When one Ne atom in Si<sub>2</sub>N<sub>2</sub>O with an amorphous structure (at one cell's lowest site, centred 2.56 Å from the nearest atom of the undisturbed glass, closest contact Ne to O 2.62 Å) is calculated with rev-vdW-DF2 on r2SCAN+rVV10 geometries (remark: not checked against measurements; a learned potential made the glass), the solution energy (relative to the free gas, negative if bound) is 0.07 eV.

We ran r2SCAN on PBEsol geometries on randomly placed Si atoms on Co sites in cubic cobalt silicide (CoSi) in P2<sub>1</sub>3, #198 (6.2 per 100 lattice sites, or 12% of the Co sites) (remark: not fully relaxed) and found that its approximate percentage of the projected density of states at E<sub>F</sub> on Co atoms is 88 % and its approximate percentage of the projected density of states at E<sub>F</sub> on Si atoms is 12 %.

When the reaction Si-Si + HF → Si-F + H-Si of one molecule with one Si-Si bond in hydrogenated amorphous silicon carbide (SiC:H) with 42% H (modelled as Si40C44H60) (at one 2.4 Å bond picked for a low transition state, with the attacked Si bonded to 3 C and 1 Si, and the leaving Si to 3 C and 1 Si at angles of 96°, 101° and 118° to the bond) is calculated with r2SCAN+rVV10 (remark: this method missed its lab check on reaction energies; the glass is a bond-switching model), the Δ<sub>r</sub>G at 25 °C and gas partial pressures of 1 bar each is -0.45 eV, the Δ<sub>r</sub>G at 400 °C and gas partial pressures of 1 bar each is 0.15 eV and the Δ<sub>r</sub>G at 900 °C and gas partial pressures of 1 bar each is 0.93 eV.

We ran HSE06//r2SCAN+rVV10 on the reaction HF(g) → HF(surface, split or whole) on hydroxylated MgO(111), with 13.1 bridging OH per nm², after adsorbing 6.6 HF per nm² (0.92 nm² cell) (remark: not checked against measurements; a rebuilt layer, which a real surface needn't reach) and found that its mean energy change of the reaction on going from zero to this coverage is -1.37 eV and its interval-averaged reaction energy (coverage from 4.4/nm² to the current coverage) is -1.28 eV.

We ran PBE0-D3(BJ)/SMD//B3LYP-D4 on the reaction of SiH<sub>2</sub>(SiH<sub>3</sub>)-SiH<sub>3</sub> (a silicon cluster model) with H<sub>3</sub>O⁺ in water that hydrolyzes the Si–Si bond (3 further explicit waters, etchant at 1 mol/L, direct path with no adduct) (remark: this method missed its lab check; probably too high, as the hydronium must stay beside the bond) and found that its effective activation Gibbs energy at 25 °C (maximum rise above the lowest preceding minimum, reactants included) is 174.5 kJ/mol and its lg(k/s⁻¹) per bond from Eyring theory at 25 °C and c(etchant) = 1 mol/L is -17.8.

When an In atom (bonded to 5 O; 2.86 Å from the defect) at interstitial H (charge +1; as a hydroxyl; nearest metals Zn at 2.4 Å, In at 2.6 Å, Ga at 2.6 Å, In at 2.7 Å and In at 2.8 Å) in amorphous In-Ga-Zn oxide (In:Ga:Zn = 10:1:1) is calculated with HSE06 on r2SCAN geometries (remark: such values missed their lab check, which had only other elements; a learned potential made the glass), the C_Q(¹¹⁵In) is 253 MHz.

When cyclo[CH2CH2CH2CH2CH2] adsorbed on Cu(111) is calculated with rev-vdW-DF2 (remark: this method missed its lab check), the adsorption energy, with more negative values meaning stronger binding is -0.44 eV and the E<sub>f</sub> (vs. CH<sub>4</sub>(g), H<sub>2</sub>(g)) is 3.02 eV.

We ran scalar-relativistic r2SCAN on a free pair of neutral argon and strontium atoms (lowest electronic state found, spin-unrestricted) and found that its N<sub>α</sub> − N<sub>β</sub> at R = 0.25 Å is 0.00, its N<sub>α</sub> − N<sub>β</sub> at R = 0.3 Å is 0.00, its N<sub>α</sub> − N<sub>β</sub> at R = 0.35 Å is 0.00, its N<sub>α</sub> − N<sub>β</sub> at R = 0.4 Å is 2, its N<sub>α</sub> − N<sub>β</sub> at R = 0.45 Å is 0.00 and its N<sub>α</sub> − N<sub>β</sub> at R = 0.5 Å is 0.00.

When the gas-phase insertion Pt(CH3)2(cod) + SiH2 → Pt(SiH2CH3)(CH3)(cod) (cod: 1,5-cyclooctadiene) is calculated with ωB97X-D3(BJ), the reaction entropy change ΔS at 298 K and a pressure of 1 bar is -151.0 J/(mol K) and the zero-point energy correction to the reaction enthalpy is 15.4 kJ/mol.

We ran TASK on r2SCAN geometries on 4H-SiC (P63mc) with N on 6.25% of the C sites (3.0×10²¹ cm⁻³) (periodic array of neutral dopants, site beside 4 Si (quasi-cubic), at the undoped r2SCAN lattice, site symmetry 3m, no spin-orbit coupling) (remark: not checked against measurements; another form is close in energy, and other methods may prefer it; the conduction band edge is ill-defined) and found that its shift of the lowest split CBM level upon doping is -0.920 eV, its lowest-sublevel spectral weight of the split conduction band minimum (CBM) is 26 %, its energy of the second-lowest split conduction-band-edge level in the doped crystal relative to the undoped edge is -0.047 eV and its spectral weight of the second-lowest sublevel of the split CBM is 65 %.

We ran HSE06 on r2SCAN geometries on an In atom (bonded to 5 O; 2.88 Å from the defect) at interstitial H (charge +1; as a hydroxyl; nearest metals In at 2.6 Å, In at 2.6 Å, In at 2.9 Å, In at 3.2 Å and Ga at 3.4 Å) in amorphous indium-gallium oxide (2:1 In:Ga) (remark: such values missed their lab check, which had only other elements; a learned potential made the glass) and found that its C_Q(¹¹⁵In) is -435 MHz.

We ran LAK on r2SCAN geometries on an O atom (bonded to 1 In, 1 Ga and 2 Zn; 2.59 Å from the defect) at an O vacancy holding one H (charge -1; as H on metal; the missing O was bonded to 1 Ga and 3 Zn; nearest metals Ga at 1.7 Å, Zn at 2.0 Å, Zn at 2.7 Å, Zn at 3.1 Å and Zn at 3.2 Å) in amorphous In-Ga-Zn oxide (In:Ga:Zn = 1:3:6) (remark: such values missed their lab check; a learned potential made the glass; it may ionize in a larger cell; metals trap two of the electrons, and in HSE06 such forms are almost never as stable as charge +1; the sign means little, as η is near 1) and found that its ¹⁷O QCC (C_Q) is -2.61 MHz.